r²SCAN + SOC run on CuCrSnSe4 [Imma] finished: magneto-crystalline anisotropy energy density K_MCA = 0.052 MJ/m³, E_MAE = 0.051 meV per magnetic atom